First-principles data

Q: What does r2SCAN give for a single sulfur impurity atom in monoclinic titanium niobium carbide TiNb2C3 (C2/m)?
A: The heat of solution of S on C's site is 0.29 eV, the heat of solution of S on C's site at saturation is 1.89 eV and the change of volume by one atom of S on C's site is 10.2 Å³.

Q: What does r2SCAN give for a single sulfur impurity atom in monoclinic ordered Ta2.5Nb0.5C2 (C2/m)?
A: The heat of solution of S on C's site is 0.84 eV, the heat of solution of S on C's site at saturation is 2.67 eV and the change of volume by one atom of S on C's site is 9.6 Å³.